Simulation summary

With r2SCAN + SOC, we obtain for BaPtO2 (space group Cmcm) (remark: The undoped crystal's own electrons and holes change the coefficient by 10 μV/K or more up to 10¹⁸ per cm³ at 900 K, and the second set's often at heavier doping and lower temperature too. Those values hang on the gap, and on giving electrons and holes the same relaxation time. r2SCAN usually makes a gap too narrow. HSE06 gives these bands a gap of 1.85 eV) a undoped conductivity over relaxation time (600 K) of 0.00049 ×10¹⁸ per Ω m s and a undoped conductivity over relaxation time (900 K) of 0.024 ×10¹⁸ per Ω m s.

With r²SCAN, we obtain for zeolite ABW-type LiZnAsO₄·H₂O a formation energy of -1.54 eV/atom.